DFT results

Vacancy-assisted W migration in ZrC (space group Fm-3m, #225) (on Zr's site, paired with a vacancy of Zr, rich limits set by the pure elements or spontaneous vacancies, ignoring other compounds) was studied in PBEsol on r2SCAN geometries (remark: the same calculation in r2SCAN missed its lab check; a lower path may be missing; diffusion in real samples may be far faster), where its activation energy of diffusion with equilibrium vacancies (Zr-rich) equals 12.87 eV and its activation energy of diffusion with equilibrium vacancies (C-rich) equals 11.90 eV.
Vacancy-assisted Pd migration in Re (space group P63/mmc, #194) (on Re's site, paired with a vacancy of Re) was studied in r²SCAN (remark: this method missed its lab check on differences between solutes), where its activation energy of diffusion with equilibrium vacancies equals 5.04 eV and its activation energy of diffusion at a fixed vacancy concentration equals 1.79 eV.
Vacancy-assisted Al migration in TiSi (space group Pnma, #62) (on Si's site, paired with a vacancy of Si, axes b < c < a, rich limits set by the pure elements or spontaneous vacancies, ignoring other compounds) was studied in RPBE on r2SCAN geometries (remark: the same calculation in r2SCAN missed its lab check; diffusion in real samples may be far faster), where its activation energy of diffusion with equilibrium vacancies (Ti-rich) equals 3.87 eV and its activation energy of diffusion with equilibrium vacancies (Si-rich) equals 5.35 eV.
Within RPBE on r2SCAN geometries, Cd migration by the vacancy mechanism in W (space group Pm-3n) (on W's site, paired with a vacancy of W) (remark: the same calculation in r2SCAN missed its lab check on differences between solutes) is found to have an activation energy of diffusion with equilibrium vacancies of 5.87 eV and an activation energy of diffusion at a fixed vacancy concentration of 2.40 eV.